{"formula": "clean (100) surface of TiN", "case": "N atom (in C3H10NSi; bonded to H and Si, and to Ti of the surface) of the adsorbed product of the step SiMe3(NHSiMe3) → SiMe3* + NHSiMe3*, coverage = 0.86/nm2", "xc": "PBEsol ΔSCF on r2SCAN+rVV10 geometries", "remark": "its lab check passed, but had no case like this; the program warned about the relaxation's electronic state; the product may have lower forms; the hole is probably overscreened in this small cell", "N 1s core-level binding energy relative to EF (calibrated against one experimental peak) [eV]": 397.29, "N 1s chemical shift referenced to the substrate's own N 1s line [eV]": -0.14}
{"formula": "(0001) surface of β-Si3N4 with NH2 and NH coverages of 6.0 and 6.0 nm⁻²", "case": "N atom (in C8H21N3Ta; bonded to C and Ta) of the adsorbed product of the step N-Ta(NtBu)(NEt2)2* + NH3 → N-Ta(NtBu)(NH2)(NEt2)* + HNEt2 (earlier: Ta(NtBu)(NEt2)3 binds at N-H and loses NEt2 as HNEt2), coverage = 0.67/nm2", "xc": "HSE06 ΔSCF on r2SCAN+rVV10 geometries", "remark": "its lab check passed, but had no case like this; the product may have lower forms", "BE(N 1s) relative to E_vac of the surface prior to adsorption (single-line experimental calibration) [eV]": 400.92, "N 1s chemical shift referenced to the substrate's own N 1s line [eV]": 0.49}
{"formula": "clean C54 TiSi2(001) surface", "case": "N atom (bonded to 2 C and Zr, and to Ti of the surface; one of 3 alike) of intact adsorbed ZrCp(NMe2)3, coverage = 0.64/nm2", "xc": "PBEsol ΔSCF on r2SCAN+rVV10 geometries", "remark": "its lab check passed, but had no case like this; the thin slab distorts; the surface is metastable, as it has a lower form; at best metastable, as a reacted form is lower", "N 1s core-level binding energy relative to EF (calibrated against one experimental peak) [eV]": 398.93}
{"formula": "hydroxylated bixbyite In2O3(111), with 3.4 bridging OH per nm²", "case": "N atom (in C6H18N3Ti; bonded to 2 C and Ti, and to In of the surface; one of 2 alike) of the adsorbed product of the step O-H* + Ti(NMe2)4 → O-Ti(NMe2)3* + HNMe2, coverage 0.56 per nm²", "xc": "r2SCAN ΔSCF on r2SCAN+rVV10 geometries", "remark": "its lab check passed, but had no case like this; the product may have lower forms", "BE(N 1s) relative to E_vac of the surface prior to adsorption (single-line experimental calibration) [eV]": 402.36}
{"formula": "α-quartz SiO2(0001) with 9.7 geminal silanols per nm²", "case": "N atom (in C6H20AlN3; bonded to H, 2 C and Al; donating an H bond to O; N-C 1.48 to 1.49 Å, N-Al 1.98 Å) of reacted Al(NMe2)3 (turned into C6H20AlN3 (with H2 from the slab, on O)), coverage 0.70 per nm²", "xc": "r2SCAN ΔSCF on r2SCAN+rVV10 geometries", "remark": "its lab check passed, but had no case like this; other products may be lower", "BE(N 1s) relative to E_vac of the surface prior to adsorption (single-line experimental calibration) [eV]": 407.11}
{"formula": "pristine W(110)", "case": "N atom (in NH2; bonded to 2 H, and to 2 W of the surface; one of 2 alike) of the adsorbed product of the step N2H4 → NH2* + NH2* (N2H4 dissociates at its N-N bond), coverage = 0.88/nm2", "xc": "RPBE ΔSCF on r2SCAN+rVV10 geometries", "remark": "its lab check passed, but had no case like this; the product may have lower forms", "N 1s core-level binding energy relative to EF (calibrated against one experimental peak) [eV]": 398.31}
{"formula": "surface-hydroxylated m-HfO2(-111) (2.3 OH_t and 2.3 OH_br per nm²)", "case": "N atom (bonded to 2 H and C, and to Hf of the surface; donating an H bond to O) of intact adsorbed tBuNH2, coverage = 0.76/nm2", "xc": "r2SCAN ΔSCF on r2SCAN+rVV10 geometries", "remark": "its lab check passed, but had no case like this", "BE(N 1s) relative to E_vac of the surface prior to adsorption (single-line experimental calibration) [eV]": 404.17}
{"formula": "uncovered, distorted (100) face of TaN in its cubic phase", "case": "surface N atom (bonded to 5 Ta, and to Si of the adsorbate; 0.6 Å below the adsorbate-free surface's top heavy atom) beside intact adsorbed SiH2(NEt2)2, coverage = 0.65/nm2", "xc": "PBEsol ΔSCF on r2SCAN+rVV10 geometries", "remark": "its lab check passed, but had no case like this; the thin slab distorts; the surface is metastable, as it has a lower form; the slab is probably too thin, so it may be 0.4 eV off", "N 1s core-level binding energy relative to EF (calibrated against one experimental peak) [eV]": 398.17, "N 1s chemical shift referenced to the substrate's own N 1s line [eV]": -0.47}
{"formula": "clean (10-10) surface of GaN", "case": "surface N atom (bonded to 3 Ga, and to C of the adsorbate; level with the adsorbate-free surface's top heavy atom) beside intact adsorbed acetylacetone (enol), coverage = 1.01/nm2", "xc": "r2SCAN ΔSCF on r2SCAN+rVV10 geometries", "remark": "its lab check passed, but had no case like this; at best metastable, as a reacted form is lower", "BE(N 1s) relative to E_vac of the surface prior to adsorption (single-line experimental calibration) [eV]": 402.21, "N 1s chemical shift referenced to the substrate's own N 1s line [eV]": 0.42, "initial-state term of ΔEB(N 1s) relative to the substrate line [eV]": 0.11, "screening component of the substrate-referenced nitrogen 1s binding-energy shift [eV]": 0.31}
{"formula": "amorphous Ta2O5 with 4.7 OH per nm²", "case": "N atom (in C6H17HfN2O; bonded to 2 C and Hf; one of 2 alike) of the adsorbed product of the step O-Hf(NEtMe)3* + H2O → O-Hf(NEtMe)2(OH)* + HNEtMe (earlier: Hf(NEtMe)4 binds at O-H and loses NEtMe as HNEtMe), coverage 0.79 per nm²", "xc": "PBEsol ΔSCF on r2SCAN+rVV10 geometries", "remark": "its lab check passed, but had no case like this; one small patch, and a learned potential made the glass; the surface is metastable, as it has a lower form; the product may have lower forms", "BE(N 1s) relative to E_vac of the surface prior to adsorption (single-line experimental calibration) [eV]": 402.24}
{"formula": "bare Si(100), with buckled dimers (p(2×2))", "case": "N atom (in C12H29N3Ta; bonded to C and Ta, and to Si of the surface) of reacted Ta(NtBu)(NEt2)3 (split into C12H29N3Ta (on Si) and C4H10N (on Si)), coverage 0.42 per nm²", "xc": "HSE06 ΔSCF on r2SCAN+rVV10 geometries", "remark": "its lab check passed, but had no case like this; other products may be lower", "BE(N 1s) relative to E_vac of the surface prior to adsorption (single-line experimental calibration) [eV]": 403.07}
{"formula": "pristine Ta(110)", "case": "N atom (in C6H18HfN3; bonded to 2 C and Hf) of the adsorbed product of the step Hf(NMe2)4 → Hf(NMe2)3* + NMe2*, coverage = 0.81/nm2", "xc": "r2SCAN ΔSCF on r2SCAN+rVV10 geometries", "remark": "its lab check passed, but had no case like this; the product may have lower forms; the hole is probably overscreened in this small cell; a charge-transfer final state, so the main line may lie higher", "N 1s core-level binding energy relative to EF (calibrated against one experimental peak) [eV]": 398.22}
{"formula": "clean (110) surface of GaAs", "case": "N atom (bonded to 2 C and Si) of intact adsorbed SiMe2(NMe2)2, coverage = 0.74/nm2", "xc": "r2SCAN ΔSCF on r2SCAN+rVV10 geometries", "remark": "its lab check passed, but had no case like this", "BE(N 1s) relative to E_vac of the surface prior to adsorption (single-line experimental calibration) [eV]": 403.83}
{"formula": "hydroxylated (-111) facet of m-ZrO2 bearing 2.3 terminal and 2.3 bridging OH groups plus 2.3 adsorbed H2O per nm²", "case": "N atom (in C9H24HfN3; bonded to 2 C and Hf, and to Zr of the surface) of the adsorbed product of the step O-H* + Hf(NEtMe)4 → O-Hf(NEtMe)3* + HNEtMe, coverage = 0.75/nm2", "xc": "r2SCAN ΔSCF on r2SCAN+rVV10 geometries", "remark": "its lab check passed, but had no case like this; the product may have lower forms", "BE(N 1s) relative to E_vac of the surface prior to adsorption (single-line experimental calibration) [eV]": 402.48}
{"formula": "all-amorphous Al2O3-on-InGaZn4O7 stack", "case": "added N atom (bonded to 1 Ga at 1.94 Å, 2 Zn at 2.04 to 2.08 Å and 2 In at 2.13 to 2.42 Å; 6.3 Å into the amorphous InGaZn4O7 from the interface) at N on O's site with added H (charge 0; 6.8 Å into the amorphous InGaZn4O7 from the interface) in a stack", "xc": "PBEsol ΔSCF on HSE06 geometries", "remark": "atoms' shifts narrowly missed their lab check; one small model of the interface; includes a wider rearrangement of the stack", "XPS binding energy of N 1s from the valence-band edge of amorphous InGaZn4O7, with single-line calibration to experiment [eV]": 395.74}
{"formula": "clean (10-10) surface of AlN", "case": "N atom (in C9H17N2Zr; bonded to 2 C and Zr, and to Al of the surface; one of 2 alike) of reacted ZrCp(NMe2)3 (split into C9H17N2Zr (on Al and N) and C2H6N (on Al)), coverage = 0.59/nm2", "xc": "r2SCAN ΔSCF on r2SCAN+rVV10 geometries", "remark": "its lab check passed, but had no case like this; other products may be lower", "BE(N 1s) relative to E_vac of the surface prior to adsorption (single-line experimental calibration) [eV]": 403.68, "N 1s chemical shift referenced to the substrate's own N 1s line [eV]": 2.57, "initial-state term of ΔEB(N 1s) relative to the substrate line [eV]": 2.20, "screening component of the substrate-referenced nitrogen 1s binding-energy shift [eV]": 0.37}
{"formula": "Ru(0001), with a quarter layer of O in hcp hollows (2×2)", "case": "N atom (bonded to 2 C and Hf; N-C 1.40 to 1.46 Å, N-Hf 2.11 Å; one of 3 alike) of intact adsorbed Hf(NEt2)4, coverage 0.57 per nm²", "xc": "RPBE ΔSCF on r2SCAN+rVV10 geometries", "remark": "its lab check passed, but had no case like this", "N 1s core-level binding energy relative to EF (calibrated against one experimental peak) [eV]": 397.29}
{"formula": "pristine Co(0001)", "case": "N atom (bonded to N and C, and to 2 Co of the surface) of intact adsorbed benzotriazole, coverage = 1.19/nm2", "xc": "r2SCAN ΔSCF on r2SCAN+rVV10 geometries", "remark": "its lab check passed, but had no case like this", "N 1s core-level binding energy relative to EF (calibrated against one experimental peak) [eV]": 399.56}
{"formula": "adsorbate-free (100) surface of Si0.5Ge0.5 with p(2×2)-ordered tilted dimers", "case": "N atom (in H6NSi2; bonded to 2 Si, and to Si of the surface) of reacted trisilylamine (split into SiH3 (on Ge) and H6NSi2 (on Si)), coverage = 0.82/nm2", "xc": "PBEsol ΔSCF on r2SCAN+rVV10 geometries", "remark": "its lab check passed, but had no case like this; one random arrangement of the alloy; other products may be lower", "BE(N 1s) relative to E_vac of the surface prior to adsorption (single-line experimental calibration) [eV]": 402.42}
{"formula": "hydroxylated β-Ga2O3(010) surface with 5.8 terminal and 5.8 bridging OH groups per nm²", "case": "N atom (in C11H25HfN3; bonded to H, 2 C and Hf) of reacted HfCp(NMe2)3 (turned into C11H25HfN3 (with H2 from the slab, on O)), coverage = 0.73/nm2", "xc": "HSE06 ΔSCF on r2SCAN+rVV10 geometries", "remark": "its lab check passed, but had no case like this; other products may be lower", "BE(N 1s) relative to E_vac of the surface prior to adsorption (single-line experimental calibration) [eV]": 405.74}
{"formula": "amorphous Al2O3 with 7.2 OH per nm²", "case": "N atom (in C16H41N4Ta; bonded to 2 C and Ta) of reacted Ta(NtBu)(NEt2)3 (turned into C16H41N4Ta (with H2 from the slab, on O)), coverage 0.45 per nm²", "xc": "r2SCAN ΔSCF on r2SCAN+rVV10 geometries", "remark": "its lab check passed, but had no case like this; one small patch, and a learned potential made the glass; the surface is metastable, as it has a lower form; other products may be lower", "BE(N 1s) relative to E_vac of the surface prior to adsorption (single-line experimental calibration) [eV]": 403.56}
{"formula": "clean Si-Co-Si trilayer-terminated CoSi2(111)", "case": "N atom (bonded to 2 C and Al, and to Si of the surface; one of 2 alike) of intact adsorbed Al(NMe2)3, coverage = 0.91/nm2", "xc": "PBEsol ΔSCF on r2SCAN+rVV10 geometries", "remark": "its lab check passed, but had no case like this", "N 1s core-level binding energy relative to EF (calibrated against one experimental peak) [eV]": 399.14}
{"formula": "pristine Al(111)", "case": "N atom (bonded to 2 C and Hf; one of 2 alike) of intact adsorbed Hf(NEtMe)4, coverage = 0.69/nm2", "xc": "r2SCAN ΔSCF on r2SCAN+rVV10 geometries", "remark": "its lab check passed, but had no case like this; the hole is probably overscreened in this small cell", "N 1s core-level binding energy relative to EF (calibrated against one experimental peak) [eV]": 398.60}
{"formula": "clean Ge(100)-p(2×2) surface with asymmetric dimers", "case": "N atom (bonded to 2 C and Si) of intact adsorbed SiH(NMe2)3, coverage = 0.78/nm2", "xc": "PBEsol ΔSCF on r2SCAN+rVV10 geometries", "remark": "its lab check passed, but had no case like this", "BE(N 1s) relative to E_vac of the surface prior to adsorption (single-line experimental calibration) [eV]": 404.87}
{"formula": "pristine Ir(111)", "case": "N atom (in C4H12N2Si; bonded to 2 C and Si, and to Ir of the surface) of reacted SiH2(NMe2)2 (split into C4H12N2Si (on Ir) and 2 × H (on Ir)), coverage = 0.98/nm2", "xc": "r2SCAN ΔSCF on r2SCAN+rVV10 geometries", "remark": "its lab check passed, but had no case like this; other products may be lower", "N 1s core-level binding energy relative to EF (calibrated against one experimental peak) [eV]": 398.89}
{"formula": "amorphous ZrO2 between TiN(001) electrodes with 5.2 more O per nm²", "case": "added N atom (bonded to 1 Ti at 1.78 Å and 2 Zr at 2.09 to 2.15 Å; 2.0 Å into the amorphous ZrO2 from the electrode's outer plane) at N on O's site (2.0 Å into the amorphous ZrO2 from the electrode's outer plane) in a stack", "xc": "LAK ΔSCF on r2SCAN geometries", "remark": "atoms' shifts narrowly missed their lab check; one small model of the interface", "Fermi-level-referenced N 1s binding energy (calibrated with one measured line) [eV]": 395.27, "N 1s core-electron binding energy (CEBE) minus its mean inside the electrode without the defect [eV]": -1.96}
{"formula": "monoclinic HfO2(010) between TiN(001) electrodes with 7.5 more O per nm²", "case": "N atom (bonded to 6 Ti at 2.08 to 2.25 Å; 2.8 Å from the defect's centre; 4.4 Å into the electrode from the electrode's other outer plane) at an N vacancy (4.4 Å into the electrode from the electrode's outer plane) in a stack", "xc": "r2SCAN ΔSCF", "remark": "atoms' shifts narrowly missed their lab check; one small model of the interface", "Fermi-level-referenced N 1s binding energy (calibrated with one measured line) [eV]": 397.00, "N 1s core-electron binding energy (CEBE) minus its mean inside the electrode without the defect [eV]": -0.06}
{"formula": "hydroxylated anatase TiO2(001), with 4.7 terminal OH per nm²", "case": "N atom (in C6H18N3Zr; bonded to 2 C and Zr) of the adsorbed product of the step O-H* + Zr(NMe2)4 → O-Zr(NMe2)3* + HNMe2, coverage 0.78 per nm²", "xc": "r2SCAN ΔSCF on r2SCAN+rVV10 geometries", "remark": "its lab check passed, but had no case like this; the real surface's full reconstruction is left out; the product may have lower forms", "BE(N 1s) relative to E_vac of the surface prior to adsorption (single-line experimental calibration) [eV]": 403.01}
{"formula": "clean (110) surface of InAs", "case": "N atom (in NH2; bonded to 2 H, and to In of the surface) of the adsorbed product of the step NH3 → NH2* + H* (NH3 dissociates at a bond to H), coverage = 0.64/nm2", "xc": "PBEsol ΔSCF on r2SCAN+rVV10 geometries", "remark": "its lab check passed, but had no case like this; the product may have lower forms", "BE(N 1s) relative to E_vac of the surface prior to adsorption (single-line experimental calibration) [eV]": 401.53}